Computed values

At the B3LYP-D4/C-PCM level, SiH(GeH3)(SiH3)-GeH3 in water (initial state, bond at the dash not yet attacked) shows a Si–Ge(leaving group) distance of 2.392 Å.
According to B3LYP-D4/C-PCM, INT2 for Si–Ge bond cleavage in Si(OH)3-GeH3 (SiGe cluster model) by aqueous OH⁻ (3 further explicit waters, etchant at 1 mol/L, associative path; at this point: with the bond broken and a new group on the center) has a Si–Ge(leaving group) distance of 4.217 Å.